DFT results

Q: What does r2SCAN+rVV10 give for a free-standing (001) slab of monoclinic (P21/c) ZrO2 with 6 cation layers (27 Å² surface cell, each side modified by 1 × (−3 O, +2 N)) (remark: not checked against measurements)?
A: The effective coordination number in cation layer 1 (counted from the surface, mean of both faces) is 4.9, the effective coordination number in cation layer 2 (counted from the surface, mean of both faces) is 5.9 and the effective coordination number in cation layer 3 (counted from the surface, mean of both faces) is 6.8.

Q: What does ωB97M(2)//PBE0-D3(BJ) give for the gas-phase reaction Mo(acac)3 → Mo(acac)2(CH3) + CH3C(O)CHCO (acac: acetylacetonate) (remark: the same calculation in ωB97M-V missed its lab check on main-group barriers; the saddle lies below the separated products; a bond opens before this saddle, over an unknown barrier)?
A: The activation enthalpy at 298 K (one step) is 265.5 kJ/mol.